Calculated properties

Crystal & Symmetry & Case & Method & Incompressibility [GPa] \\
\hline
AlB$_3$O$_6$ & P2$_1$/c, #14 & - & r2SCAN+rVV10 & 77 \\
UMo$_2$B$_6$ & Immm, #71 & nonmagnetic calculation & DFT-r2SCAN & 264 \\
NiAs-type TiAs & - & - & DFT-r2SCAN & 125 \\
BiMg$_2$AlO$_6$ & R3, #146 & - & DFT-r2SCAN & 172 \\